Calculated properties

gaseous SiClI3, name: chlorotriiodosilane
functional: binary-encounter-Bethe (BEB) theory on Hartree-Fock orbitals with an ωB97M-V threshold
remark: not checked against measurements
σ_max (total electron-impact ionization): 20.5 Å²
electron energy at the ionization cross section maximum: 58 eV

gaseous Mo(CO)3, name: tricarbonylmolybdenum
functional: binary-encounter-Bethe (BEB) theory on Hartree-Fock orbitals with an ωB97M-V threshold
remark: not checked against measurements; Hartree-Fock's electronic state may differ from DFT's
σ_max (total electron-impact ionization): 14.1 Å²
electron energy at the ionization cross section maximum: 84 eV